DFT results

When Fe3B2 in Immm is calculated with r2SCAN, the net spin moment is 1.25 μB per atom.
We ran AM05 on the LaTa2Fe3(110) surface in P4/mmm (thickness t = 6.4 Å) and found that its net spin moment is 0.42 μB per atom.
When a (100)-cut slab of YMnSiN (thickness ≈ 7 Å, indices referred to the ordered cell, Fe substituted for the outermost Mn) is calculated with HSE06, the net spin moment is 0.50 μB per atom.
When the KRhF6(11-20) surface in R-3m (thickness t = 3.8 Å) is calculated with r2SCAN, the net spin moment is 0.25 μB per atom.
When the Mg2Co3Ga(10-10) surface in P63/mmc (thickness t = 4.2 Å) is calculated with PBEsol, the net spin moment is 0.59 μB per atom.
When CsSmS2 in R-3m is calculated with r2SCAN, the net spin moment is 1.25 μB per atom.
When the Co3Pd2Ni3(11-20) surface in R3m (thickness t = 5.1 Å) is calculated with PBEsol, the net spin moment is 1.03 μB per atom.
When Ba2CoN2 in C2/m is calculated with PBEsol, the net spin moment is 0.21 μB per atom.
When the VAlO3(100) surface in P21/m (thickness t = 4.9 Å) is calculated with PBEsol+U (remark: not the ground state), the net spin moment is 0.40 μB per atom.
When BaMoWO6 in P312 is calculated with r²SCAN+rVV10, the net spin moment is 0.22 μB per atom.
We ran r2SCAN on the Rh7Co2(10-10) surface in P-31m (thickness t = 7.9 Å) (remark: not the ground state) and found that its net spin moment is 0.90 μB per atom.
We ran HSE06 on NbCr2Se6 in C2/m and found that its net spin moment is 0.61 μB per atom.